| crystal | system | method | remark | result |
|---|---|---|---|---|
| gaseous tetrakis(isocyanato)silane (Si(NCO)4) | O atom (bonded to C; one of 4 alike), isolated molecule | HSE06 ΔSCF on r2SCAN+rVV10 geometries | - | O 1s BE (vs. E_vac, one-point calibration to experiment) 540.15 eV; XPS chemical shift of O 1s vs. O bonded to 2 H in H2O(g) 0.25 eV |
| (101) surface of α-cristobalite SiO2 with a single-silanol density of 4.9 nm⁻² | O atom (in C2H6AlO; bonded to H and Al; accepting an H bond from O) of the adsorbed product of the step O-AlEt2* + H2O → O-AlEt(OH)* + C2H6 (earlier: AlEt3 monomer binds at O-H and loses Et as C2H6), areal coverage of 0.61 per square nanometer | PBEsol ΔSCF on r2SCAN+rVV10 geometries | its lab check passed, but had no case like this; the product may have lower forms | O 1s core-electron binding energy (CEBE) from the adsorbate-free substrate's vacuum level on a scale anchored to one measured line 537.69 eV; O 1s relative binding energy (substrate line set to zero) -0.25 eV |
| bare Pt(111) | O atom (in C5MoO5; bonded to C; O-C 1.16 Å; one of 3 alike) of the adsorbed product of the step Mo(CO)6 → Mo(CO)5* + CO*, coverage 0.94 per nm² | r2SCAN ΔSCF on r2SCAN+rVV10 geometries | its lab check passed, but had no case like this; the program warned about the relaxation's electronic state; the product may have lower forms | BE(O 1s) relative to the Fermi edge with single-line experimental calibration 530.96 eV |
| (0001)-oriented α-Al2O3 with its surface hydroxylated to 15.3 bridging OH per nm² | surface O atom (bonded to H and 2 Al, and to Sn of the adsorbate; donating 2 H bonds to O; level with the adsorbate-free surface's top heavy atom) beside intact adsorbed SnF4, areal coverage of 0.73 per square nanometer | HSE06 ΔSCF on r2SCAN+rVV10 geometries | its lab check passed, but had no case like this; at best metastable, as a reacted form is lower; a bond of the surface opens | O 1s core-electron binding energy (CEBE) from the adsorbate-free substrate's vacuum level on a scale anchored to one measured line 536.12 eV; O 1s relative binding energy (substrate line set to zero) 1.96 eV |
| hydroxylated monoclinic ZrO2(-111), with 4.5 bridging OH per nm² | surface O atom (bonded to 3 Zr; 2.8 Å below the surface's top heavy atom; one of 3 alike) | HSE06 ΔSCF on r2SCAN+rVV10 geometries | its lab check passed, but had no case like this | O 1s BE (vs. E_vac, one-point calibration to experiment) 534.15 eV; O 1s relative binding energy (substrate line set to zero) -0.49 eV |
| gaseous trimethoxyphosphine (P(OMe)3) | O atom (bonded to C and P; one of 3 alike), isolated molecule | RPBE ΔSCF on r2SCAN+rVV10 geometries | - | O 1s BE (vs. E_vac, one-point calibration to experiment) 538.11 eV; XPS chemical shift of O 1s vs. O bonded to 2 H in H2O(g) -1.79 eV |
| HfO2(-111) (monoclinic, hydroxylated, 2.3 terminal OH nm⁻² + 2.3 bridging OH nm⁻²) | surface O atom (bonded to H and 2 Hf; 0.3 Å below the adsorbate-free surface's top heavy atom) beside intact adsorbed CO, areal coverage of 0.76 per square nanometer | HSE06 ΔSCF on r2SCAN+rVV10 geometries | its lab check passed, but had no case like this | O 1s core-electron binding energy (CEBE) from the adsorbate-free substrate's vacuum level on a scale anchored to one measured line 536.34 eV; O 1s relative binding energy (substrate line set to zero) 1.15 eV |
| gaseous pentaethoxotantalum (Ta(OEt)5) | O atom (bonded to C and Ta; one of 5 alike), isolated molecule | r2SCAN ΔSCF on r2SCAN+rVV10 geometries | its lab check passed, but lacked some of these elements | O 1s BE (vs. E_vac, one-point calibration to experiment) 536.68 eV; XPS chemical shift of O 1s vs. O bonded to 2 H in H2O(g) -3.22 eV; O 1s binding-energy shift excluding final-state relaxation, relative to O coordinated to 2 H in gaseous H2O -0.53 eV; final-state relaxation contribution to the O 1s chemical shift from oxygen bonded to 2 hydrogen atoms in the free H2O molecule -2.69 eV |
| bare Ir(111) surface | O atom (in O2; bonded to O, and to Ir of the surface) of reacted O3 (split into O2 (on Ir) and O (on Ir)), areal coverage of 0.98 per square nanometer | PBEsol ΔSCF on r2SCAN+rVV10 geometries | other products may be lower | BE(O 1s) relative to the Fermi edge with single-line experimental calibration 530.69 eV |
| amorphous HfO2 film with TiN(001) top and bottom electrodes and 5.2 × 10¹⁴ cm⁻² of extra oxygen | O atom (bonded to 1 H at 0.97 Å, 1 Ti at 2.20 Å and 2 Hf at 2.33 to 2.35 Å; bonded to the added H; 2.1 Å into the amorphous HfO2 from the electrode's outer plane) at H on O's site (2.6 Å into the amorphous HfO2 from the electrode's outer plane) in a stack | r2SCAN ΔSCF | atoms' shifts narrowly missed their lab check; one small model of the interface; the stack has a lower, rebuilt form; atoms move off their sites; the oxide's binding energies are probably too high | O 1s XPS peak position in binding energy (E_F = 0, calibrated to one measured peak) 531.90 eV |
| amorphous InGaZnO4 surface at a coverage of 6.9 OH per nm² | O atom (in C2H6GaO; bonded to H and Ga, and to Ga of the surface) of the adsorbed product of the step O-GaEt2* + H2O → O-GaEt(OH)* + C2H6 (earlier: GaEt3 binds at O-H and loses Et as C2H6), areal coverage of 0.86 per square nanometer | r2SCAN ΔSCF on r2SCAN+rVV10 geometries | its lab check passed, but had no case like this; one small patch, and a learned potential made the glass; the surface is metastable, as it has a lower form; the product may have lower forms | O 1s core-electron binding energy (CEBE) from the adsorbate-free substrate's vacuum level on a scale anchored to one measured line 537.67 eV; O 1s relative binding energy (substrate line set to zero) 3.12 eV; initial-state contribution to the O 1s core-level shift relative to the substrate peak 1.52 eV; screening component of the substrate-referenced oxygen 1s binding-energy shift 1.60 eV |
| gaseous 1-dimethylamino-2-propanol (Hdmap) | O atom (bonded to H and C), isolated molecule | r2SCAN ΔSCF on r2SCAN+rVV10 geometries | - | O 1s BE (vs. E_vac, one-point calibration to experiment) 537.85 eV; XPS chemical shift of O 1s vs. O bonded to 2 H in H2O(g) -2.05 eV; O 1s binding-energy shift excluding final-state relaxation, relative to O coordinated to 2 H in gaseous H2O -0.61 eV; final-state relaxation contribution to the O 1s chemical shift from oxygen bonded to 2 hydrogen atoms in the free H2O molecule -1.44 eV |
| bare bixbyite Y2O3(111) | O atom (in C2H3O2; bonded to C, and to Y of the surface) of reacted acetic acid (split into C2H3O2 (on Y) and H (on O)), coverage 0.52 per nm² | r2SCAN ΔSCF on r2SCAN+rVV10 geometries | its lab check passed, but had no case like this; other products may be lower | O 1s core-electron binding energy (CEBE) from the adsorbate-free substrate's vacuum level on a scale anchored to one measured line 536.85 eV; O 1s relative binding energy (substrate line set to zero) 3.04 eV; initial-state contribution to the O 1s core-level shift relative to the substrate peak 1.68 eV; screening component of the substrate-referenced oxygen 1s binding-energy shift 1.36 eV |
| bare Mo(110) surface | O atom (bonded to 3 Mo of the surface) of reacted MeSO3H (split into CH3OS (on Mo), O (on Mo) and OH (on Mo)), areal coverage of 0.89 per square nanometer | RPBE ΔSCF on r2SCAN+rVV10 geometries | its lab check passed, but had no case like this; other products may be lower | BE(O 1s) relative to the Fermi edge with single-line experimental calibration 530.21 eV |
| bare Ru(0001) surface | O atom (in O2Ru; bonded to Ru, and to Ru of the surface) of reacted RuO4 (split into O2Ru (on Ru) and 2 × O (on Ru)), areal coverage of 0.99 per square nanometer | PBEsol ΔSCF on r2SCAN+rVV10 geometries | its lab check passed, but had no case like this; other products may be lower | BE(O 1s) relative to the Fermi edge with single-line experimental calibration 529.91 eV |
| CoSi2(111) (bare, Si-Co-Si termination) | O atom (bonded to H and C; donating an H bond to O) of intact adsorbed hexafluoroacetylacetone (enol), areal coverage of 0.91 per square nanometer | RPBE ΔSCF on r2SCAN+rVV10 geometries | its lab check passed, but had no case like this | BE(O 1s) relative to the Fermi edge with single-line experimental calibration 532.12 eV |
| bare MgO(100) surface | surface O atom (bonded to C of the adsorbate; 3.5 Å above the adsorbate-free surface's top heavy atom) beside reacted CF2 (split into CO (with O from the slab, on Mg) and 2 × F (on Mg)), areal coverage of 0.71 per square nanometer | PBEsol ΔSCF on r2SCAN+rVV10 geometries | its lab check passed, but had no case like this; other products may be lower; less sure, as electrons probably drifted into a level that the hole pulls down | O 1s core-electron binding energy (CEBE) from the adsorbate-free substrate's vacuum level on a scale anchored to one measured line 538.90 eV; O 1s relative binding energy (substrate line set to zero) 4.86 eV |
| p(2×2) asymmetric-dimer reconstruction of clean Si(100) | O atom (bonded to C, and to Si of the surface; O-C 1.31 Å, O-surface Si 1.83 Å) of intact adsorbed Mo(CO)6, areal coverage of 0.85 per square nanometer | HSE06 ΔSCF on r2SCAN+rVV10 geometries | its lab check passed, but had no case like this; at best metastable, as a reacted form is lower; less sure, as electrons probably drifted into a level that the hole pulls down | O 1s core-electron binding energy (CEBE) from the adsorbate-free substrate's vacuum level on a scale anchored to one measured line 537.24 eV |
| adsorbate-free cubic-phase TaN(100) with structural distortion | O atom (bonded to H and C, and to Ta of the surface; donating an H bond to O) of intact adsorbed hexafluoroacetylacetone (enol), areal coverage of 0.65 per square nanometer | r2SCAN ΔSCF on r2SCAN+rVV10 geometries | its lab check passed, but had no case like this; the thin slab distorts; the surface is metastable, as it has a lower form; the slab is probably too thin, so it may be 0.4 eV off | BE(O 1s) relative to the Fermi edge with single-line experimental calibration 533.80 eV |
| TiN(111), with a full layer of O in the places of the next N, and H on one O in three | O atom (bonded to H, and to Ti of the surface) of intact adsorbed OH, coverage 1.08 per nm² | r2SCAN ΔSCF on r2SCAN+rVV10 geometries | its lab check passed, but had no case like this; an idealized termination; at best metastable, as a reacted form is lower; a bond of the surface opens | BE(O 1s) relative to the Fermi edge with single-line experimental calibration 532.43 eV |
| AlN(10-10), with one OH on each top Al and one H on each top N | surface O atom (bonded to Al, and to Hf of the adsorbate; accepting an H bond from N; level with the adsorbate-free surface's top heavy atom) beside the adsorbed product of the step O-H* + Hf(NMe2)4 → O-Hf(NMe2)3* + HNMe2, coverage 1.08 per nm² | PBEsol ΔSCF on r2SCAN+rVV10 geometries | its lab check passed, but had no case like this; the surface is metastable, as it has a lower form; the product may have lower forms | O 1s core-electron binding energy (CEBE) from the adsorbate-free substrate's vacuum level on a scale anchored to one measured line 534.55 eV |
| clean NiSi(010) (Pnma setting, b the shortest axis) | O atom (bonded to O, and to Si of the surface; one of 2 alike) of intact adsorbed O3, areal coverage of 0.89 per square nanometer | RPBE ΔSCF on r2SCAN+rVV10 geometries | its lab check passed, but had no case like this; the thin slab distorts; the surface is metastable, as it has a lower form; at best metastable, as a reacted form is lower | BE(O 1s) relative to the Fermi edge with single-line experimental calibration 531.27 eV |